| formula | space group | theory | result |
|---|---|---|---|
| LiAsBr<sub>4</sub> | C2/c | r2SCAN+rVV10 | distance between the nearest arsenic and bromine atoms 2.43 Å; distance between the nearest lithium and bromine atoms 2.71 Å |
| Ga<sub>2</sub>AgZr<sub>2</sub> | P4/mbm | r²SCAN | Ga–Ga nearest-neighbor distance 2.52 Å; distance between the nearest silver and gallium atoms 2.61 Å; distance between the nearest zirconium and gallium atoms 2.80 Å |
| K2CdHfTe4 | P2/m | r2SCAN+rVV10 | distance between the nearest hafnium and tellurium atoms 2.92 Å; distance between the nearest cadmium and tellurium atoms 2.96 Å; distance between the nearest potassium and tellurium atoms 3.38 Å |
| MgDyCsCl<sub>6</sub> | P312 | r2SCAN+rVV10 | distance between the nearest magnesium and chlorine atoms 2.51 Å; distance between the nearest dysprosium and chlorine atoms 2.63 Å; distance between the nearest cesium and chlorine atoms 3.43 Å |
| AlCoMnTa | F-43m | r²SCAN | distance between the nearest manganese and aluminum atoms 2.55 Å; distance between the nearest tantalum and cobalt atoms 2.55 Å; distance between the nearest tantalum and manganese atoms 2.55 Å |
| IrRhTi<sub>2</sub> | P4/mmm | r²SCAN | distance between the nearest titanium and iridium atoms 2.69 Å; distance between the nearest titanium and rhodium atoms 2.69 Å |
| Ga<sub>4</sub>Mg<sub>3</sub> | Immm | r²SCAN | Ga–Ga nearest-neighbor distance 2.85 Å; distance between the nearest magnesium and gallium atoms 2.92 Å |
| Sn<sub>2</sub>CdPbBr<sub>8</sub> | P2/m | r2SCAN+rVV10 | distance between the nearest cadmium and bromine atoms 2.77 Å; distance between the nearest tin and bromine atoms 2.96 Å; distance between the nearest lead and bromine atoms 3.00 Å |
| MnCu<sub>3</sub>Li<sub>4</sub>O<sub>8</sub> | R-3m | r2SCAN+U | distance between the nearest manganese and oxygen atoms 1.91 Å; distance between the nearest copper and oxygen atoms 1.96 Å; distance between the nearest lithium and oxygen atoms 2.06 Å |
| Al<sub>7</sub>Zn<sub>2</sub>Ti<sub>2</sub> | C2/m | r²SCAN | distance between the nearest zinc and aluminum atoms 2.56 Å; distance between the nearest titanium and aluminum atoms 2.64 Å |
| C3H7ClOSn | P21/c, no. 14 | r2SCAN+rVV10 | distance between the nearest hydrogen and carbon atoms 1.09 Å; distance between the nearest carbon and oxygen atoms 1.44 Å; distance between the nearest tin and oxygen atoms 2.13 Å; distance between the nearest tin and chlorine atoms 2.56 Å |
| ZnMg<sub>3</sub>Y | P2<sub>1</sub>/m | r²SCAN | distance between the nearest magnesium and zinc atoms 2.74 Å; distance between the nearest yttrium and zinc atoms 3.01 Å |